DFT results

SO<sub>2</sub> adsorption on Si(100)-2×1 with a single H on each atom of every dimer, associative (non-dissociative) adsorption at 0.85 nm⁻² by rev-vdW-DF2//r2SCAN+rVV10 (remark: not checked against measurements; at best metastable, as a reacted form is lower in r2SCAN+rVV10) → ΔE<sub>ads</sub> (negative means binding) -0.23 eV
BuNH2 adsorbed on amorphous SiO2 with 2.1 OSiMe3 and 2.1 OH per nm², associative (non-dissociative) adsorption at 0.69 nm⁻² by HSE06-D3//r2SCAN+rVV10 (remark: not checked against measurements; distant slab atoms move, so it may depend on the cell's size; one small patch, and a learned potential made the glass; the surface is metastable, as it has a lower form) → ΔE<sub>ads</sub> (negative means binding) -0.96 eV
PhSH adsorbed on Co(0001), with a full layer of H in fcc hollows, associative (non-dissociative) adsorption at 1.19 nm⁻² by r2SCAN+rVV10 (remark: not checked against measurements) → ΔE<sub>ads</sub> (negative means binding) -0.68 eV
(3-aminopropyl)triethoxysilane adsorbed on β-Si3N4(0001) with 6.0 F and 6.0 NH per nm², associative (non-dissociative) adsorption at 0.67 nm⁻² by ωB97M-V//r2SCAN+rVV10 (remark: not checked against measurements) → ΔE<sub>ads</sub> (negative means binding) -1.03 eV
SiMe3(NEt2) adsorbed on TiN(111), with a full layer of O in the places of the next N, and H on one O in three, coverage 1.08 per nm², intact by rev-vdW-DF2 (remark: not checked against measurements; an idealized termination) → ΔE<sub>ads</sub> (negative means binding) -1.09 eV
Al(Me-amd)Cl2 adsorbed on Al/Ir-terminated IrAl(110), Me-amd: N,N'-dimethylacetamidinate by r2SCAN+rVV10//rev-vdW-DF2 (remark: the same calculation in rev-vdW-DF2 missed its lab check) → binding energy to the surface (negative if bound) -2.37 eV, E<sub>form</sub> (ref. Al(s), CH<sub>4</sub>(g), NH<sub>3</sub>(g), HCl(g), H<sub>2</sub>(g)) -0.98 eV
atomic O adsorbed on Si0.5Ge0.5(100)-(2×1), with one H on each dimer atom, adsorbate surface density 0.82 × 10¹⁸ m⁻² by RPBE-D3//r2SCAN+rVV10 (remark: not checked against measurements; one random arrangement of the alloy; a bond of the surface opens) → ΔE<sub>ads</sub> (negative means binding) -6.00 eV, adsorption energy E<sub>ads</sub>, with ½ E(O<sub>2</sub>) as the adsorbate reference -3.11 eV
atomic I adsorbed on Al-terminated θ-CuAl2(001) precovered with 10.9 F per nm², 1.46 nm² of surface per periodic cell by r2SCAN+rVV10//rev-vdW-DF2 (remark: the same calculation in rev-vdW-DF2 missed its lab check on clean surfaces; the surface itself rearranges; the layer has a lower arrangement that the search missed; the search may have missed a lower arrangement of the layer; may include a further rebuilding of the surface) → binding energy to the surface (negative if bound) -3.42 eV, adsorption energy relative to that on the clean surface (positive = destabilized) -0.44 eV
Ga(NMe2)3 adsorbed on fluorinated bixbyite In2O3(111), with 10.1 F per nm², associative (non-dissociative) adsorption at 0.56 nm⁻² by r2SCAN+rVV10 in VASP (remark: not checked against measurements; the gap nearly closes, so it's sensitive to the cell and method; one of several forms of this termination; counts from the monomer, though the vapour can be largely dimers; a bond of the surface opens) → ΔE<sub>ads</sub> (negative means binding) -3.55 eV
PH3 adsorbed on amorphous HfO2 with 6.7 OH per nm², coverage 0.84 per nm², intact by r2SCAN+rVV10 (remark: not checked against measurements; one small patch, and a learned potential made the glass) → ΔE<sub>ads</sub> (negative means binding) -0.59 eV
HF adsorbate on a hydroxylated TiO<sub>2</sub>(001) anatase surface with a terminal OH coverage of 4.7 per nm², associative (non-dissociative) adsorption at 0.78 nm⁻² by r2SCAN+rVV10 (remark: not checked against measurements; the real surface's reconstruction is left out; at best metastable, as a reacted form is lower in r2SCAN+rVV10) → ΔE<sub>ads</sub> (negative means binding) -0.69 eV
SiH3(NiPr2) adsorbed on bare θ-TaN(0001), ending in Ta, coverage 1.12 per nm², intact by rev-vdW-DF2 (remark: the same calculation in r2SCAN+rVV10 missed its lab check; the surface is metastable, as it has a lower form; at best metastable, as a reacted form is lower in r2SCAN+rVV10) → ΔE<sub>ads</sub> (negative means binding) -3.22 eV